First-principles data

IrSn2(111) slab in No. 225, film thickness 14.7 Å by MACE-MPA-0 (machine-learned potential) => γ_surf 0.7 J/m²
D019 Ti3Sn in P63/mmc, (0001) surface, 9.4 Å film by RPBE (remark: doubtful: it includes the strain energy of another functional's geometry) => γ_surf 1.4 J/m²